optB88-vdW predicts that AgAsO₄Sr (space group #63) has a calculated smallest direct gap of 2.012 eV. hybrid DFT (HSE06) predicts that ScGaAl2N4 (space group Cmmm) (+2.4% uniaxial strain along [100]) has a calculated smallest direct gap of 3.420 eV. r²SCANh gives NbRhSn half-Heusler (uniaxially strained by +0.75% along [111]) a calculated smallest direct gap of 1.596 eV. optB88-vdW gives Sc₄SeTe₅ (space group #166) a calculated smallest direct gap of 0.826 eV. hybrid DFT (HSE06) gives CaF₆LiSc (space group #143) a calculated smallest direct gap of 8.975 eV, a shear modulus (Hill average) of 39.73 GPa, a Young's modulus (Hill average) of 103.8 GPa, an elastic constant C11 of 135.0 GPa, an elastic constant C12 of 68.26 GPa and an elastic constant C13 of 67.65 GPa. hybrid DFT (HSE06) gives GaLiS₄Zn₂ (space group #121) (at 15 GPa) a calculated smallest direct gap of 4.110 eV. SG4 gives Mg₅S₄Te (space group #119) (under biaxial strain of -1% in the (001) plane) a calculated smallest direct gap of 1.793 eV. MN15 predicts that In₄P₃Sb (space group #38) (remark: doubtful: the run may have ended in a false, metastable or unconverged electronic or spin state) has a calculated smallest direct gap of 0.408 eV.